Calculated properties

At the PBEsol level, W/Pd(100), single adatom at a close-packed step (remark: the adatom is metastable, as it's lower once it enters or rearranges the surface) shows a first-neighbour Pd distance at the step foot of 2.36 Å, a Bader atomic charge at the step foot of 1.03 e and a magnitude of the Hirshfeld spin moment at the step's foot of 0.00 Bohr magnetons.